Simulation summary

hexagonal CoMn$_{3}$ (space group P-6m2) by MEAM (force field) → mean atomic volume 12.0 Å^3/atom